First-principles data

Formula; System; Method; Remark; Result
antipolar orthorhombic Pbca HfO2 with an aluminum cation fraction of 6.25% and a compensating oxygen-vacancy concentration of 1.56% of O sites; in-plane cell vectors of the polar phase's (001) plane scaled by 0% biaxial strain, own orientation of lowest energy, one special quasi-random Hf30Al2O63 cell; DFT (LDA); not checked against measurements; energy relative to the polar orthorhombic Pca2_1 film -2.2 meV per formula unit
low-density amorphous InGaZnO4 (5.53 g/cm³); "In atom (bonded to 6 O; 2.57 Å from the defect) at interstitial H (charge +1; as a hydroxyl; nearest metals In at 2.6 Å, In at 2.6 Å, Zn at 2.8 Å, Ga at 3.0 Å and Ga at 3.0 Å)"; DFT-r2SCAN; "such values missed their lab check, which had only other elements; a learned potential made the glass"; "indium-115 quadrupolar coupling C_Q -109 MHz; η_Q 0.73"
Y_Hf in a-HfO2 between ruthenium electrodes with (0001) surfaces; mixed O/Ru site (5 O, 3 Ru), 2.7 Å from the electrode's outermost plane at interface 1, 10.5×10¹³ cm⁻²; DFT-HSE06; "one site in one model; run without spin"; "Bader electron transfer from the defect to the electrode -0.34; q_B(Y), the net Bader charge 2.19 e"
clean Mo(110) slab; etch step CF4(g) → CF3 (on 3 Mo) + F (on 3 Mo) (CF4 breaking its C-F bond), 1.12 nm² surface cell; rev-vdW-DF2//r2SCAN+rVV10; not checked against measurements; "E_ads of the reactant prior to reaction (more negative = stronger binding) -0.12 eV; energy change from the separated reactants to the product -1.94 eV"
gas-phase ion-pair formation e⁻ + RuCpMe(CO)2 → RuCpMe(CO)⁻ + CO⁺ + e⁻; -; B2GP-PLYP-D3(BJ)//ωB97X-D3(BJ); not checked against measurements; reaction threshold energy from thermochemistry at 0 K 14.96 eV
Mg + Os system (two neutral atoms in free space); state: lowest found, energy reference: free atoms; scalar-relativistic ωB97M-V; "not checked against measurements; lacks spin-orbit coupling, which matters here"; "pair interaction energy at an interatomic distance of 0.9 Å 169.0 eV; pair interaction energy at an interatomic distance of 1 Å 107.5 eV; pair interaction energy at an interatomic distance of 1.1 Å 68.68 eV; pair interaction energy at an interatomic distance of 1.2 Å 44.39 eV; pair interaction energy at an interatomic distance of 1.3 Å 29.34 eV; pair interaction energy at an interatomic distance of 1.4 Å 20.00 eV"
C1 (CaF2-type) CoSi2 with Si substituted on Co sites at the Σ11 (113)[1-10] symmetric tilt grain boundary; areal concentration: one antisite defect in every 0.94 nm²; DFT-PBEsol; "not checked against measurements; the fracture surfaces are metastable"; Rice-Wang strengthening energy per antisite atom (positive = strengthening, negative = embrittling), antisite atom at its most stable site on either fracture surface -1.88 eV
loss of one O atom from adsorbed HCO to the Rh(111) surface, leaving CH* and O*, at a CHC precoverage of 4.0 per nm²; surface cell area 1.01 nm²; harmonic transition-state theory on rev-vdW-DF2; "this method missed its lab check on clean surfaces' barriers; the surface itself rearranges; the layer rearranges into a lower form than its reference; counts from the reactant's rearranged layer"; "log₁₀ of the forward rate constant k_f (s⁻¹) at 200 °C -4.1; log₁₀ of the forward rate constant k_f (s⁻¹) at 300 °C -1.1; log₁₀ of the forward rate constant k_f (s⁻¹) at 400 °C 1.1"
surface reaction Al(CH3)Cl2_ads → Al(CH3)Cl_ads + Cl_ads on NiAl(110), Al/Ni termination; -; RPBE//rev-vdW-DF2; -; "reaction barrier measured from the adsorbed reactant 0.51 eV; E_a,app (from the gas-phase reactant) -0.11 eV"
the gas-phase dissociative electron attachment e⁻ + SiHFBr → SiHBr⁻ + F; -; PBE0-D3(BJ)//ωB97X-D3(BJ); not checked against measurements; reaction threshold energy from thermochemistry at 0 K 3.68 eV
gaseous GaMe2(SiCl3); name: dimethyl(trichlorosilyl)gallium; ωB97M-V without VV10//ωB97X-D3(BJ); -; permanent electric dipole moment 3.10 D
NiI2 on Ni-terminated delta-Ni2Si(100) (axes b < a < c); -; detailed balance with unit sticking on r2SCAN+rVV10//rev-vdW-DF2; "the same calculation in rev-vdW-DF2 missed its lab check on binding energies; some starts fell apart, so it may be short-lived"; "base-10 logarithm of the desorption rate constant in s⁻¹ at 200 °C -30.8; base-10 logarithm of the desorption rate constant in s⁻¹ at 300 °C -22.4; base-10 logarithm of the desorption rate constant in s⁻¹ at 400 °C -16.5"